At the r²SCAN ΔSCF on r²SCAN+rVV10 geometries level, a surface Hf atom (bonded to 5 O and F, and to F of the adsorbate; 3.4 Å below the adsorbate-free surface's top heavy atom) beside intact adsorbed CHF3 on a-HfO2 (6.7 F/nm²) (coverage 0.84 per nm²) (remark: its lab check passed, but had no case like this; one small patch, and a learned potential made the glass; the surface is metastable, as it has a lower form; less sure for a transition metal in a compound) shows a XPS chemical shift of Hf 4f7/2 from the substrate component of 0.75 eV, a Hf 4f7/2 CLS in the initial-state approximation, relative to the substrate peak of 0.63 eV and a final-state (screening) contribution to the Hf 4f7/2 binding energy shift from the substrate line of 0.12 eV.